According to RPBE//rev-vdW-DF2, dissociation of adsorbed CCHCHCC into adsorbed CHCHC and C2 on Al/Cu-terminated η2-CuAl(001) (axis setting b < c < a) (remark: not checked against measurements) has a reaction energy E_rxn, non-interacting separate adsorbates of 1.42 eV.
According to r2SCAN+rVV10//rev-vdW-DF2, the reaction Ru(acac)2(CO)2* → Ru(CH3C(O)CHC(CH2)O)(acac)(CO)2* + H* on Al/Ru-terminated RuAl(110) (acac: acetylacetonate) (remark: this method puts whole depositions too far uphill; the slab's lower magnetic state isn't used) has a reaction energy E_rxn, non-interacting separate adsorbates of -1.36 eV.
At the RPBE//rev-vdW-DF2 level, the reaction dmap* → CH3CHCH2N(CH3)CH3* + O* on Al/Cu-terminated θ-CuAl2(101) (dmap: 1-dimethylamino-2-propoxide) (remark: not checked against measurements) shows a reaction energy E_rxn, non-interacting separate adsorbates of -0.42 eV.
According to optB88-vdW//rev-vdW-DF2, the surface reaction CF3CO_ads → CCF3_ads + O_ads on single-crystal Rh(100) (remark: not checked against measurements) has a reaction energy E_rxn, non-interacting separate adsorbates of -0.18 eV.
At the r2SCAN+rVV10 level, the reaction OH* → O* + H* (ligand's decomposition on a metal; following H2O → OH* + H) on bare Al(111) (1.10 nm² cell) (remark: not checked against measurements) shows a reaction energy (ΔE_rxn) of -0.55 eV and a ΔE_rxn, product at the best site found of -0.98 eV.
According to RPBE//rev-vdW-DF2, SiCl2F2* → SiClF2* + Cl* on Co/Si-terminated CoSi2(110) (remark: not checked against measurements) has a reaction energy E_rxn, non-interacting separate adsorbates of -0.45 eV.
At the rev-vdW-DF2 level, the reaction SiCl* → Cl* + Si* on Ni-terminated δ-Ni2Si(100) (axes b < a < c) precovered with 3.8 SiCl per nm² (cell cross-section 1.05 nm^2) (remark: not checked against measurements) shows a reaction energy E_rxn, non-interacting separate adsorbates of 0.13 eV.
According to rev-vdW-DF2, the reaction AlH(CH3)2* → Al(CH3)2* + H* on Al-terminated γ-TiAl(110) precovered with 10.2 CH3 per nm² (1.37 nm² cell) (remark: this method puts whole depositions too far uphill; the surface itself rearranges; an adsorbed state may be short-lived; it may split as it lands; a bond is so stretched that an adsorbate may be little more than its pieces; the layer rearranges into a higher form than its reference, and a lower one may exist; the layer rearranges into a lower form than its reference; the layer has a lower arrangement that the search missed; may include a further rebuilding of the surface) has a reaction energy E_rxn, non-interacting separate adsorbates of -0.13 eV.
According to r2SCAN+rVV10//rev-vdW-DF2, Ir(100): BH2OC(CH3)(CHC(CH3)(O))* -> BHOC(CH3)(CHC(CH3)(O))* + H* (remark: not checked against measurements; a bond is so stretched that an adsorbate may be little more than its pieces; a lower, chelated state may have been missed) has a reaction energy E_rxn, non-interacting separate adsorbates of -0.61 eV.
At the r2SCAN+rVV10//rev-vdW-DF2 level, dissociation of adsorbed SiBr3CH3 into adsorbed SiBr3 and CH3 on the (110) surface of tetragonal MoSi2, Mo/Si-terminated (remark: not checked against measurements) shows a reaction energy E_rxn, non-interacting separate adsorbates of 0.54 eV.
At the optB88-vdW//rev-vdW-DF2 level, the reaction Ni(Cp)* → Ni* + (Cp)* on Al-terminated NiAl(100) (remark: this method puts whole depositions too far uphill) shows a reaction energy E_rxn, non-interacting separate adsorbates of -0.15 eV.
At the rev-vdW-DF2//r2SCAN+rVV10 level, the etch step *Zn + *OH + HF(g) + H2O(g) → *Zn-F + H2O(g) + H2O(g) (HF turning OH into H2O, with H2O as the proton's relay) on hydroxylated wurtzite ZnO(0001), with 5.6 bridging OH per nm² (1.08 nm² cell) (remark: not checked against measurements; other bonds change too; the polar slab has an unscreened field) shows a ΔE (separated reactants → separated products) of -0.27 eV and a reaction energy before product desorption (relative to isolated reactants) of -2.64 eV.
According to r2SCAN+rVV10//rev-vdW-DF2, the reaction Hf(CH3O)(MeCp)2(CH3)(NH3)* → Hf(CH3O)(MeCp)2(CH3)(NH2)* + H* on Hf/N-terminated HfN(100) (remark: this method puts whole depositions too far uphill) has a reaction energy E_rxn, non-interacting separate adsorbates of -0.28 eV.
According to r2SCAN+rVV10//rev-vdW-DF2, Al(CH3)3F* + ZrF3* → Al(CH3)2F* + Zr(CH3)F3* on the Al-terminated (110) surface of D0₂₃ ZrAl3 (remark: this method puts whole depositions too far uphill) has a reaction energy E_rxn, non-interacting separate adsorbates of -1.23 eV.
At the rev-vdW-DF2 level, adsorbed SiH2I2 → adsorbed SiHI2 + adsorbed H on Co/Si-terminated CoSi(100) bearing 3.2 Me-amd ligands per nm² (1.56 nm² cell, Me-amd: N,N'-dimethylacetamidinate) (remark: not checked against measurements; it may split as it lands; the layer rearranges into a lower form than its reference; the layer has a lower arrangement that the search missed) shows a reaction energy E_rxn, non-interacting separate adsorbates of -0.90 eV.
At the optB88-vdW//rev-vdW-DF2 level, the formation of HCO* and OH* from HCOOH* on ruthenium (0001) precovered with C2H5 at an areal density of 4.9 × 10¹⁴ cm⁻² (cell cross-section 1.02 nm^2) (remark: not checked against measurements; the layer has a lower arrangement that the search missed; the search may have missed a lower arrangement of the layer) shows a reaction energy E_rxn, non-interacting separate adsorbates of -0.35 eV.
According to r2SCAN+rVV10, the reaction In-O + NH3 → In-NH2 + H-O of one molecule with one In-O bond in amorphous phase of InGaZnO4 (attack at the In of one InO6 unit, on a typical 2.14 Å bond whose leaving O is linked to 1 Ga and 2 In at 120° and 131° to it) (remark: this method missed its lab check on reaction energies; a learned potential made the glass; other bonds change too; the search is unsure in glasses with a metal) has an energy of the product minus that of the free molecule plus the empty glass of 1.33 eV.
According to r2SCAN+rVV10, the reaction O-GeI3* + H → O-GeI2* + HI (ligand's removal by a hydrogen atom; following O-H* + GeI4 → O-GeI3* + HI; the grafted Ge is bonded to one O of the surface) on α-cristobalite SiO2(101) at a hydroxyl coverage of 4.9 nm⁻² (one OH per silanol Si) (slab area 1.63 nm² per cell) (remark: not checked against measurements) has a ΔE_rxn (separated reactants → separated products) of -0.66 eV, a reaction energy ΔEr before product desorption, referenced to the separated reactants of -1.03 eV and an energy required to desorb the gaseous product of 0.36 eV.
At the RPBE//rev-vdW-DF2 level, the reaction Ru(chd)(CO)3* → Ru(cyclo[CH2CHCHCHCHCH])(CO)3* + H* on Ru/Si-terminated CsCl-type RuSi(110) (chd: 1,3-cyclohexadiene) (remark: this method puts whole depositions too far uphill; an adsorbate's ring lies on the surface, and has nearly left its metal) shows a reaction energy E_rxn, non-interacting separate adsorbates of 0.67 eV.
According to r2SCAN on r2SCAN+rVV10 geometries, the reaction Si-O + CH3OH → Si-OCH3 + H-O of one molecule with one Si-O bond in amorphous phase of La2Si2O7 (one scissile bond (1.62 Å, chosen for a low TS), attacked Si center bound to 4 O, leaving-group O to 1 Si and 2 La at 85° and 125° to the scissile bond) (remark: the same calculation in r2SCAN+rVV10 missed its lab check on reaction energies; a learned potential made the glass; other bonds change too; the search is unsure in glasses with a metal) has an energy of the product minus that of the free molecule plus the empty glass of -0.17 eV.
At the HSE06-D3(BJ)//r2SCAN+rVV10 with a ωB97M-V cluster correction level, the etch step (*Si)(*SiH)2SiH + F2(g) → (*Si)(*SiH)2SiF + HF(g) (F2 replacing H) on Si(110):H (1 H per top Si) (supercell cross-section 1.25 nm²) (remark: not checked against measurements) shows a ΔE (separated reactants → separated products) of -6.73 eV.
At the RPBE//rev-vdW-DF2 level, SiH2F2* → SiH2F* + F* on Si-terminated ZrSi2(021) (c < a < b) (remark: not checked against measurements) shows a reaction energy E_rxn, non-interacting separate adsorbates of -0.68 eV.
At the rev-vdW-DF2//r2SCAN+rVV10 level, the reaction GeH4 → GeH3* + H* (dissociative adsorption) on clean (111) surface of Pt (periodic surface cell, 1.07 nm²) (remark: not checked against measurements; its electronic state is in doubt) shows a reaction energy at the most stable site found, from separated reactants to product of -1.62 eV.
According to rev-vdW-DF2 on r2SCAN+rVV10 geometries, the reaction B-N + HBr → B-Br + H-N of one molecule with one B-N bond in amorphous SiBCN (hydrogen content 8 at.%, cell composition Si28B24N54C8H10) (at one 1.46 Å bond selected for its low-energy transition state, attacked B coordinated to 2 N and 1 C, leaving N to 1 B and 2 Si at 109° and 114° to that bond) (remark: the same calculation in r2SCAN+rVV10 missed its lab check on reaction energies; the glass is a bond-switching model; this glass's gap and easiest reactions may be those of defects; the molecule falls apart with no barrier; the attacked bond doesn't fully break) has an energy of the product minus that of the free molecule plus the empty glass of -1.14 eV.
At the r2SCAN on r2SCAN+rVV10 geometries level, the reaction Al-O + HCl → Al-Cl + H-O of one molecule with one Al-O bond in amorphous phase of Zr2Al2O7 (one scissile bond (1.74 Å, chosen for a low TS), attacked Al center bound to 4 O, leaving-group O to 2 Al and 1 Zr at 115° and 129° to the scissile bond) (remark: the same calculation in r2SCAN+rVV10 missed its lab check on reaction energies; a learned potential made the glass; other bonds change too; the search is unsure in glasses with a metal; the molecule splits at another bond first; the attacked bond doesn't fully break) shows an energy of the product minus that of the free molecule plus the empty glass of 0.35 eV.
At the HSE06-D3(BJ)//r2SCAN+rVV10 with a CCSD(T) cluster correction level, the reaction N-SiH2(NHtBu)* + NH2 → N-SiH(NHtBu)* + NH3 (hydrogen abstraction by a radical; following N-H* + SiH2(NHtBu)2 → N-SiH2(NHtBu)* + tBuNH2; the grafted Si is bonded to one NH of the surface) on β-Si3N4(0001) with 6.0 NH2 and 6.0 NH per nm² (1.50 nm² cell) (remark: not checked against measurements) shows a ΔE_rxn (separated reactants → separated products) of -0.71 eV, a reaction energy ΔEr before product desorption, referenced to the separated reactants of -0.98 eV and an energy required to desorb the gaseous product of 0.27 eV.
According to r2SCAN+rVV10, the reaction I* + H* → HI(g) (recombinative desorption) at two bonded surface atoms (Si-I and Ge-H) on Si(110) (rest of the surface covered with H) (slab area 1.25 nm² per cell) (remark: not checked against measurements) has an energy of reaction including desorption of the gaseous product of 2.73 eV, a reaction energy to the adsorbed products, before desorption of 2.40 eV and an energy required to desorb the gaseous product of 0.32 eV.
According to optB88-vdW//rev-vdW-DF2, the reaction AlH(CH3)2* + NiCl2* → AlH(CH3)2Cl* + NiCl* on Al-terminated Ni2Al3(10-11) (remark: this method puts whole depositions too far uphill) has a reaction energy E_rxn, non-interacting separate adsorbates of -0.11 eV.
According to r2SCAN+rVV10//rev-vdW-DF2, the surface reaction CH3CHOH_ads → CH3CHO_ads + H_ads on single-crystal Ni(111) (remark: not checked against measurements) has a reaction energy E_rxn, non-interacting separate adsorbates of -0.62 eV.
At the rev-vdW-DF2//r2SCAN+rVV10 level, the ligand transfer F* + BCl3 → Cl* + BFCl2, which hands Cl to a top Sc atom (originally bonded to 5 F; already with 1 Cl in place of as many F) on ScF3(100) at its fivefold site (1.62 nm^2 surface supercell) (remark: not checked against measurements; other bonds change too; the product has a lower form) shows a ΔE_rxn (separated reactants → separated products) of 0.17 eV and an energy change on desorption of the gaseous product of 0.46 eV.
At the RPBE//rev-vdW-DF2 level, the reaction between adsorbed cyclopentadienyl and an adsorbed oxygen atom on copper (111) giving cyclo[CCHCHCHCH] and OH (both adsorbed) (remark: not checked against measurements) shows a reaction energy E_rxn, non-interacting separate adsorbates of 0.62 eV.
At the r2SCAN+rVV10 level, the reaction Si-C + HCl → Si-Cl + H-C of one molecule with one Si-C bond in amorphous hydrogenated silicon carbonitride (a-SiCN:H) containing 21 at.% hydrogen (Si46N32C26H28 model) (at one 1.96 Å bond picked for a low transition state and as typical, with the attacked Si bonded to 2 N and 2 C, and the leaving C to 1 H and 3 Si at angles of 106°, 114° and 120° to the bond) (remark: this method missed its lab check on reaction energies; the glass is a bond-switching model; this glass's gap and easiest reactions may be those of defects) shows an energy of the product minus that of the free molecule plus the empty glass of -1.29 eV.